According to HSE06 ΔSCF on r²SCAN geometries, a tin-for-indium substitution complexed with an indium monovacancy in CuAu-I ordered InGaAs₂ (In and Ga in alternate (001) planes (the real alloy is mostly random), charge -2, atom: As with 2 Ga at 2.49 to 2.50 Å and 1 Sn at 2.61 Å, 2.2 Å from the defect) (remark: such values missed their lab check; one k-point can split like atoms by about 0.3 eV) has a core-level As 3d binding-energy shift (relative to the perfect crystal) of -0.54 eV. According to PBEsol ΔSCF on HSE06 geometries, an As atom (bonded to 1 O at 2.00 Å, 1 Ga at 2.51 Å and 1 In at 2.70 Å; bonded to the added O; 1.1 Å into the In0.5Ga0.5As from the interface) at an As dangling bond (backed by one Al, one Ga and one In) with added OH (charge 0; 0.6 Å into the In0.5Ga0.5As from the interface) in a stack of Al₂O₃ on In₀.₅Ga₀.₅As(001) with As termination (remark: atoms' shifts narrowly missed their lab check; one small model of the interface; the alloy is an ordered stand-in) has a core-level As 3d binding-energy shift (relative to the mean line inside the In0.5Ga0.5As without the defect) of 0.84 eV, an initial-state part of the As 3d shift (relative to the mean line inside the In0.5Ga0.5As without the defect) of 0.86 eV and a final-state (screening) part of the As 3d shift (relative to the mean line inside the In0.5Ga0.5As without the defect) of -0.02 eV. According to HSE06 ΔSCF on r²SCAN geometries, a magnesium-for-gallium substitution complexed with an oxygen-for-arsenic substitution in zinc-blende GaAs (charge -2, atom: As with 3 Ga at 2.42 to 2.44 Å and 1 Mg at 2.69 Å, 2.7 Å from the defect) (remark: such values missed their lab check; one k-point can split like atoms by about 0.3 eV) has a core-level As 3d binding-energy shift (relative to the perfect crystal) of -0.90 eV.